{"formula": "the reaction AlH2(dmap)* → AlH(dmap)* + H* on Al-terminated Ni2Al3(10-11)", "case": "dmap: 1-dimethylamino-2-propoxide", "xc": "harmonic transition-state theory on r²SCAN+rVV10//rev-vdW-DF2", "remark": "the same calculation in rev-vdW-DF2 missed its lab check on barriers", "log10 kf(200 °C) in s⁻¹": 7.1, "log10 kf(300 °C) in s⁻¹": 8.2, "log10 kf(400 °C) in s⁻¹": 9.0, "log10 of the reverse rate constant in s⁻¹ at 300 °C, per site at unit coverages": 9.2, "log10 of the reaction probability per gas-surface collision at 300 °C": 0.0}
{"formula": "the reaction Ir(EtCp)(chd)* → Ir(cyclo[CH2CHCHCHCHCH])(EtCp)* + H* on Ir(211) precovered with 7.7 NH per nm²", "case": "1.82 nm² cell, chd: 1,3-cyclohexadiene", "xc": "harmonic transition-state theory on r²SCAN+rVV10//rev-vdW-DF2", "remark": "the same calculation in rev-vdW-DF2 missed its lab check on clean surfaces' barriers; an adsorbate's ring lies on the surface, and has nearly left its metal; may be too fast, as any rise to the separated fragments isn't counted", "log10 kf(200 °C) in s⁻¹": 5.4, "log10 kf(300 °C) in s⁻¹": 6.6, "log10 kf(400 °C) in s⁻¹": 7.5}
{"formula": "the reaction AlF3* → AlF2* + F* on Al/Ru-terminated RuAl(110)", "xc": "harmonic transition-state theory on rev-vdW-DF2", "remark": "this method missed its lab check on barriers", "log10 kf(200 °C) in s⁻¹": 7.0, "log10 kf(300 °C) in s⁻¹": 8.1, "log10 kf(400 °C) in s⁻¹": 8.8, "log10 of the reverse rate constant in s⁻¹ at 300 °C, per site at unit coverages": 11.0, "log10 of the reaction probability per gas-surface collision at 300 °C": 0.0}
{"formula": "CO(ads) → C(ads) + O(ads) on Mo(110) covered with 6.2 I atoms nm⁻²", "case": "1.12 nm² of surface per periodic cell", "xc": "harmonic transition-state theory on rev-vdW-DF2", "remark": "this method missed its lab check on clean surfaces' barriers; the barrier may be too high, as the path starts above the reactants' lowest state", "log10 kf(200 °C) in s⁻¹": -0.3, "log10 kf(300 °C) in s⁻¹": 1.8, "log10 kf(400 °C) in s⁻¹": 3.3, "log10 of the reverse rate constant in s⁻¹ at 300 °C, per site at unit coverages": -9.0}